Computed values

PBEsol predicts that a (110) film of BaVS$_{3}$ (t ≈ 11 Å, outermost S atoms replaced with Te) has a work function of 3.92 eV.